RPBE//rev-vdW-DF2 gives cleavage of hydrogen from surface-bound SiH2I, with SiHI and H both staying adsorbed, on CoSi2(111) terminated by silicon a forward barrier E_a,fwd, referenced to the adsorbed reactant of 0.19 eV.

DD-RSH-CAM gives W on the Ta site (WTa) in B-tantalum(V) oxide (C2/c, No. 15) a zero-phonon line (ZPL) for hole capture at q = 0 of 4.16 eV, a Franck–Condon relaxation energy on hole trapping by the 0 charge state of 1.09 eV, an average vibrational quantum for hole capture by a center of charge 0 of 93 meV, a lower-bound Huang-Rhys factor for capture of a hole by the defect with charge 0 of 11.7, a classical hole capture barrier (q = 0) of 2.16 eV and a luminescence peak if a centre of charge 0 captures a hole radiatively of 3.07 eV.

HSE gives P on the O site (PO) in InGaZnO4 (indium gallium zinc oxide) (P2/m, No. 10) (cation-ordered model, O sublattice site surrounded by 2 Ga + 2 Zn at 2.03 Å on average, spin moment 0 μB at charge +1 and 1 μB at charge 0, higher-energy local minimum at charge +1) (remark: one charge is never the lowest (negative U); one vibration describes it poorly; from an extrapolated curve; such barriers missed their lab check, and real ones can be far lower) a nonradiative electron capture barrier in the Marcus approximation, charge state +1 before capture of 0.18 eV.

r²SCAN gives an O atom (bonded to 2 In and 2 Zn at 2.04 to 2.21 Å) in amorphous In-Ga-Zn oxide (In:Ga:Zn = 2:1:1) (defect-free, quenched sample 6) (remark: such values missed their lab check; a learned potential made the glass; the sign means little, as η is near 1) a NQCC C_Q for ¹⁷O of 1.18 MHz and an electric-field-gradient (EFG) asymmetry η of 0.98.

transition-state theory on r²SCAN+rVV10 predicts that the reaction Si-N + NH3 → Si-NH2 + H-N of one molecule with one Si-N bond in a-SiCN:H with 39 at.% H (modeled as Si36N22C28H54) (breaking one 1.79 Å bond picked to give a low-energy product, where the target Si has 4 bonds to N and the outgoing N has 3 to Si, the breaking one meeting the others at 112° and 127°) (remark: not checked against measurements; the glass is a bond-switching model; no tunnelling or back reaction) has a log10 of the frequency factor in s⁻¹ at 25 °C, zero-point term included of 11.2, a log10 rate coefficient (s⁻¹, molecule already at the bond, 400 °C) of -15.6, a log10(r/s⁻¹) for the per-bond rate r at 400 °C and an equilibrium gas pressure of 1 bar of -18.3, a log10 of the frequency factor in s⁻¹ at 400 °C, zero-point term included of 10.4, a log10 rate coefficient (s⁻¹, molecule already at the bond, 900 °C) of -4.7 and a log10(r/s⁻¹) for the per-bond rate r at 900 °C and an equilibrium gas pressure of 1 bar of -8.4.

harmonic transition-state theory on r²SCAN+rVV10//rev-vdW-DF2 gives the surface reaction CH3C(CH)O_ads → CH3CCH_ads + O_ads on CoAl(110), Al/Co termination (remark: the same calculation in rev-vdW-DF2 missed its lab check on barriers; the slab's lower magnetic state isn't used) a log10(k_f/s⁻¹) at 200 °C of 12.1, a log10(k_f/s⁻¹) at 300 °C of 12.2, a log10(k_f/s⁻¹) at 400 °C of 12.3 and a common logarithm of the rate constant of the back reaction in s⁻¹ per site, at 300 °C and unit coverages of 0.1.

r²SCAN+rVV10 gives the W-on-Se substitutional defect in unsupported monolayer 2H-WSe2 subjected to 2% equibiaxial compression (remark: the same atoms are lower as another defect; such values missed their lab check) a (0/+) CTL above the VBM of 0.62 eV, a (0/+) CTL below the CBM of 1.14 eV, an ε(+1/0) vs. vacuum of -4.64 eV, a (-/0) CTL above the VBM of 1.58 eV, a (-/0) CTL below the CBM of 0.18 eV and an ε(0/-1) vs. vacuum of -3.68 eV.

optB88-vdW//rev-vdW-DF2 gives the loss of one H atom from adsorbed Co(C2H5)Cl to the Co(0001) surface, leaving Co(C2H4)Cl* and H* (remark: the same calculation in rev-vdW-DF2 missed its lab check) a forward barrier E_a,fwd, referenced to the adsorbed reactant of 0.67 eV.

PBEsol on r²SCAN geometries predicts that K interstitial in a-Nb2O5 (E_F = E_g/2 above the VBM) (remark: not checked against measurements; a learned potential made the glass) has an energetically favoured charge state of 1 e.

transition-state theory on PBE0-D3(BJ) gives the gas-phase reaction Sc(OMe)3 → ScH(OMe)2 + HCHO (remark: not checked against measurements; the saddle lies below the separated products) a log10 of the high-pressure-limit rate constant in s⁻¹ at 200 °C of -12.6, a log10 of the high-pressure-limit rate constant in s⁻¹ at 300 °C of -7.3 and a log10 of the high-pressure-limit rate constant in s⁻¹ at 400 °C of -3.5.

PBE0-D3(BJ)//ωB97X-D3(BJ) gives the dipolar dissociation (DD) channel e⁻ + NbOBr → Br⁻ + [NbO]⁺ + e⁻ (gas phase) (remark: not checked against measurements) a thermochemical reaction threshold ΔE(0 K) of 7.81 eV.

rev-vdW-DF2 predicts that Si(CH3)(OC(CF3)(CHC(CF3)(O)))* → SiOC(CF3)(CHC(CF3)(O))* + CH3* on Ru(0001) (remark: this method missed its lab check) has a forward barrier E_a,fwd, referenced to the adsorbed reactant of 1.08 eV.

harmonic transition-state theory on r²SCAN+rVV10//rev-vdW-DF2 gives NH(ad) → H(ad) + N(ad) on IrSi(011) (Si termination, b < a < c) (remark: the same calculation in rev-vdW-DF2 missed its lab check on barriers) a log10(k_f/s⁻¹) at 200 °C of -2.6, a log10(k_f/s⁻¹) at 300 °C of 0.2, a log10(k_f/s⁻¹) at 400 °C of 2.1 and a common logarithm of the rate constant of the back reaction in s⁻¹ per site, at 300 °C and unit coverages of 6.0.

PBE0-D3(BJ) gives the gas-phase reaction SiMe2(OMe)2 + NH3 → SiMe2(NH2)(OMe) + MeOH (remark: not checked against measurements; the barrier from the reactants' complex may be much higher) a single-step enthalpy barrier at 298 K from separated reactants of 117.0 kJ mol⁻¹ and an activation entropy ΔS‡ at 298 K and 1 bar, elementary step, referenced to the isolated reactants of -159 J/(mol K).

HSE gives a gallium–oxygen divacancy (VGa–VO) in monoclinic gallia (ground-state structure at each charge state q) (remark: not checked against measurements) a relaxation volume in charge state 0 of -3.6 Å3.

HISS predicts that a Si dangling bond (backed by one Ge, one O and one Si) near the interface of HfO2/SiO2 on Si0.75Ge0.25(001) strained to Si (0.6 Å into the Si0.75Ge0.25 from interface 1, the upper (001) face of Si0.75Ge0.25 against SiO2, total charge -1, reaction: Si-H → H in one of that atom's back bonds) (remark: one path at one site in one model; a carrier stays in the bands, so the reacting atoms have another charge; the same calculation in HSE06 missed its lab check) has a barrier for the forward reaction of 2.44 eV.